Calculated properties

crystal	case	method	remark	trap energy E$_T$ − E$_V$ for the +2/+1 transition, with respect to the In$_{0.5}$Ga$_{0.5}$As valence band [eV]
regular As-As bond with added H and F near the interface of Al2O3 on As-terminated In0.5Ga0.5As(001)	1.2 Å into the In$_{0.5}$Ga$_{0.5}$As from its upper (001) interface with Al$_2$O$_3$, arsenic-terminated (interface 1)	HSE06	one site in one model; one charge is only metastable; the defect moves or rebonds away from this site; includes a wider rearrangement of the stack; this method missed its lab check	-0.29